Simulation summary

Q: What does DFT (PBEsol) give for a (11-20)-oriented BaPdAs surface [P-6m2, No. 187] (t_film = 6.5 Å)?
A: The surface energy σ is 0.9 J/m^2.

Task: estimate the hybrid DFT (HSE06) result for a (1 1 0)-oriented Rb2LiAlH6 surface [Fm-3m, No. 225] (t_film = 5.6 Å).
Answer: film thickness measured between the outermost atomic centers 4.933 angstrom and shortest interatomic distance 1.673 angstrom

Task: estimate the hybrid DFT (HSE06) result for a neutral Mg monovacancy (VMg) (site 1 of 2) in MgSnSb [P1, No. 1] (relative to the pure elements, supercell of 24 atoms) (remark: doubtful: it includes the strain energy of another functional's geometry).
Answer: E_f 2.3 eV

Task: estimate the DFT-LDA result for RbNaMgCdBi2 [Pmm2].
Answer: mean atomic volume 31 Å^3/atom

Q: What does RS-DDH give for a neutral F monovacancy (VF) in BaSrCu2S2F2 [P4mm, No. 99] (32 atoms/cell) (remark: doubtful)?
A: The total magnetic moment per cell is 1 μ_B.

Q: What does DFT (r2SCAN) give for TiNbSi4 [C2/m, No. 12]?
A: The density of states within about 0.4 eV of the Fermi energy is 0.385 states/eV per atom.

Task: estimate the DFT (PBEsol) result for In substituting for Cd (InCd) (site 2 of 4) in ordered CdS0.75Te0.25 [Pm, No. 6] (1 out of 16) (remark: doubtful).
Answer: computed maximum gap around the Fermi energy 0.257 eV

Task: estimate the r2SCAN+rVV10 result for Fe substituting for Ni (FeNi) in Ni3Ga7 [Im-3m, No. 229] (1 out of 12).
Answer: substitutional energy 1.7 eV